[DFT (r2SCAN)] CuVO3 (Im-3): bulk modulus = 242 GPa